{"compound": "GaNi2V", "space_group": "P4/mmm, No. 123", "method": "r2SCAN", "formation energy from the elements [eV atom⁻¹]": -0.26}
{"compound": "FeCs2F5", "space_group": "P4/mmm, No. 123", "method": "PET-OMat-S (machine-learned potential)", "Debye temperature from elastic constants [K]": 202.6}
{"compound": "L12 SnPd3", "space_group": "Pm-3m, No. 221", "system": "under biaxial strain of +1.5% in the (111) plane", "method": "AK13", "optical reflectance for 589 nm light [%]": 67.88, "index of refraction at 589 nm": 2.708, "589 nm extinction coefficient": 4.469, "index of refraction at 193 nm": 1.307, "193 nm extinction coefficient": 1.657}
{"compound": "SnIn2Rh2", "space_group": "P-3m1, No. 164", "method": "HSE06", "stiffness matrix element C33 [GPa]": 225.7, "stiffness matrix element C44 [GPa]": 57.53, "Poisson's ratio ν_H in the Hill approximation": 0.320, "polycrystalline longitudinal sound velocity [km s⁻¹]": 4.684, "polycrystalline transverse sound velocity [km s⁻¹]": 2.412, "Debye temperature from elastic constants [K]": 301.4}
{"compound": "ZnAg2La4Mg", "space_group": "R-3m, No. 166", "method": "r2SCAN", "stiffness matrix element C33 [GPa]": 78.32, "stiffness matrix element C44 [GPa]": 10.85, "Poisson's ratio ν_H in the Hill approximation": 0.378, "polycrystalline longitudinal sound velocity [km s⁻¹]": 3.166, "polycrystalline transverse sound velocity [km s⁻¹]": 1.404, "Debye temperature from elastic constants [K]": 154.7}
{"compound": "RuBaPF", "space_group": "P4/nmm, No. 129", "method": "r2SCAN", "formation energy from the elements [eV atom⁻¹]": -2.25}
{"compound": "Cu4Cr", "space_group": "I4/m, No. 87", "system": "at the lattice parameters of CrIr4", "method": "PBEsol+DMFT", "largest persistent d-electron local moment in the paramagnet [μB]": 4.219, "largest instantaneous d-shell magnetic moment [μB]": 4.318}
{"compound": "FeTl2Se2", "space_group": "Ibam, No. 72", "method": "r2SCAN+rVV10", "remark": "not the ground state", "electron band mass [m_0]": 0.95}
{"compound": "MoTa4Te10", "space_group": "R3m, No. 160", "method": "rev-vdW-DF2", "remark": "doubtful: it includes the strain energy of another functional's geometry", "formation energy from the elements [eV atom⁻¹]": -0.25}
{"compound": "Ag2YbLiSb2", "space_group": "P-3m1, No. 164", "system": "under biaxial strain of -3% in the (0001) plane", "method": "r2SCAN", "remark": "doubtful: the average over energy may be far from the value at the Fermi level itself, and can even change the other way", "density of states within about 0.2 eV of the Fermi energy [states/eV per atom]": 1.115}
{"compound": "InAlCuAgS4", "space_group": "I-4, No. 82", "method": "r2SCAN", "shear modulus (VRH average) [GPa]": 24.42, "E_VRH [GPa]": 66.01, "stiffness matrix element C11 [GPa]": 95.93, "stiffness matrix element C12 [GPa]": 68.01, "stiffness matrix element C13 [GPa]": 62.49}
{"compound": "Pt2Co3Fe3", "space_group": "Pmm2, No. 25", "method": "PBEsol", "net magnetic moment μ [μB per atom]": 1.66}
{"compound": "NiOsF6", "space_group": "R-3, No. 148", "method": "MACE-MPA-0 (machine-learned potential)", "remark": "without LO-TO splitting", "maximum zone-center phonon frequency (no LO-TO splitting) [1/cm]": 601}
{"compound": "Mo2TaS4", "space_group": "C2/m, No. 12", "method": "r2SCAN", "average Ta-site bond length (6 nearest neighbors) [Å]": 2.491}
{"compound": "TaLu2YO7", "space_group": "Cmcm, No. 63", "method": "r2SCAN", "hole eff. mass (directional harmonic avg.) [m_0]": 1.614}
{"compound": "ZnHg2Pb2Te5", "space_group": "I-4m2, No. 119", "method": "mTASK", "electron band mass [m_0]": 0.33}